Simulation summary

Q: What does r²SCAN+U give for NbScFeO6 [No. 1] (element: Li)?
A: The average binding energy E_b of Li in the voids of the host lattice is 4.56 eV/atom, the V_avg for Li intercalation is 4.56 V, the ΔV/V_0 on Li insertion is -1.1 %, the E_hull of the Li-filled phase (that phase excluded from the hull) is 38 meV per atom and the mean potential for lithium intercalation is 4.56 V.